Calculated properties

formula, symmetry, case, functional, remark, result
AgIrCaBaN, "Imma, No. 74", -1% (001) biaxial strain, PET-OMat-S (machine-learned potential), -, softest optical mode frequency at q = 0 (negative if unstable) 15.30 1/cm
manganese telluride, "P6_3mc, No. 186", with the lattice vectors of CdTe, HSE06, -, softest optical mode frequency at q = 0 (negative if unstable) 41.78 1/cm
LaTlS2, R3m, -, PBEsol, -, "softest optical mode frequency at q = 0 (negative if unstable) 43.36 1/cm; orientationally averaged electronic relative permittivity εr,∞ 7.489; average κL at 300 K 1.154 W/m-K; in-plane (⊥ c) lattice thermal conductivity at 300 K 1.473 W/m-K; c-axis lattice thermal conductivity at 300 K 0.516 W/m-K; lattice thermal conductivity (κxx + κyy + κzz)/3 at 300 K with one isotope per element 1.156 W/m-K"
HgPdHf4, "P4/mmm, No. 123", -, PBEsol, -, softest optical mode frequency at q = 0 (negative if unstable) 58.51 1/cm
Hf2Mn3Ir, R-3m, -2% biaxial strain in the (11-20) plane, PBEsol, not the ground state; doubtful, softest optical mode frequency at q = 0 (negative if unstable) 99.77 1/cm
Al2BiPTe4, P2/m, -, PET-OMAD-S (machine-learned potential), -, softest optical mode frequency at q = 0 (negative if unstable) -111.2 1/cm
ReMo2SSe5, "Cm, No. 8", -0.8% (001) biaxial strain, rVV10, -, softest optical mode frequency at q = 0 (negative if unstable) 57.16 1/cm
lithium orthoniobate, "Imm2, No. 44", -, r2SCAN, -, softest optical mode frequency at q = 0 (negative if unstable) -43.67 1/cm
Hf2GaBi3, P-4m2, -, PBEsol, -, softest optical mode frequency at q = 0 (negative if unstable) 59.62 1/cm
In6Cu2YLa, "Amm2, No. 38", -, MACE-MPA-0 (machine-learned potential), -, softest optical mode frequency at q = 0 (negative if unstable) 15.96 1/cm
strontium metaniobate, "C2/m, No. 12", -, PET-MAD-S 1.6 (machine-learned potential), -, softest optical mode frequency at q = 0 (negative if unstable) 109.8 1/cm; average κL at 300 K 7.065 W/m-K; lattice thermal conductivity (κxx + κyy + κzz)/3 at 300 K with one isotope per element 7.073 W/m-K
Au2TiHf, "P4mm, No. 99", -, optPBE-vdW, -, softest optical mode frequency at q = 0 (negative if unstable) 91.52 1/cm